Simulation summary

Interstitial Ir in monoclinic HfO2 [P21/c] (charge +2, spin 1/2, about Ci symmetry, nucleus: Hf with 7 O at 2.04 to 2.25 Å and 1 Ir at 2.58 Å, 2.58 Å from the atom with the most spin, mean of 2 alike) was studied in r²SCAN on HSE06 geometries (remark: hardly checked against measurements for such a metal; the isotropic part lacks core polarization), where its Hf-177 isotropic HFCC equals -4.03 MHz and its axial part (A∥ − A_iso)/2 of the ¹⁷⁷Hf hyperfine tensor equals 0.49 MHz.